Computed values

Formula; Space group; Functional; Calculated absolute deviation of the optical gap from 4.4 eV [eV]
Ca2PCl; R-3m; derived from G0W0 with the Bethe-Salpeter equation (from r2SCAN); 1.85
ScRbS₂; R3̄m, No. 166; derived from G0W0 with the Bethe-Salpeter equation (from r2SCAN); 1.38
MgPH₂Br; I2₁2₁2₁, No. 24; derived from G0W0 with the Bethe-Salpeter equation (from r2SCAN); 0.25
ScYH₂Br₄; Pm, No. 6; derived from G0W0 with the Bethe-Salpeter equation (from r2SCAN); 0.26